compound, symmetry, system, theory, remark, result
La2IrAg, R-3m, "(10-10) surface, 12.1 Å film", r2SCAN, -, avg. NN distance r_NN 2.878 angstrom; slab thickness between the outermost nuclei 11.38 angstrom; shortest interatomic distance 2.724 angstrom
Ga6AlP7, I-4m2, -, HSE06, -, calculated largest E_g near the Fermi energy 2.229 eV; calculated energy separation between the highest filled and lowest empty states 2.229 eV
Bi2Si3O9, P63/m, -, AM05, -, calculated largest E_g near the Fermi energy 3.556 eV; calculated energy separation between the highest filled and lowest empty states 3.556 eV
RuAl8, I4/mmm, "(100) surface, 12.6 Å film", r2SCAN+SOC, -, surface energy 1.0 J m⁻²
VPt2Se4Te2, C2/m, "S_Te, sublattice concentration 1/6", HSE06+D3(BJ), doubtful: it includes the strain energy of another functional's geometry, substitution energy E_sub 0.1 eV
Co8N, Fm-3m, -, PBEsol, without LO-TO splitting, highest-frequency Γ mode without LO–TO splitting 608 1/cm
baryte-type cesium permanganate, -, "Fe_Mn, sublattice concentration 1/4", PBEsol, -, total spin moment per cell 1 Bohr magnetons; maximum local spin moment 0.589 Bohr magnetons
BaAg5Ga2, Immm, "(010) surface, 7.5 Å thin film", r2SCAN, doubtful, N(E) within ~0.2 eV of E_F 0.450 states/eV per atom
NpSe (neptunium monoselenide), Fm-3m, "(110) surface, 10.1 Å thin film", LDA, -, net magnetization 2.1 μB/atom
MnRu5Al4, P4/mmm, "(110) surface, 8.4 Å thin film", LDA, doubtful: it includes the strain energy of another functional's geometry, surface energy 2.8 J m⁻²
Na5H4F, C2/m, "(100) surface, 9.7 Å film", MS-B86bl, -, calculated E_g 2.3 eV
CaSn4Se6, -, "(100)-oriented slab, approximately 9 Å thick, indexed in the unit cell of the ordered structure", PBEsol, -, WF 4.9 eV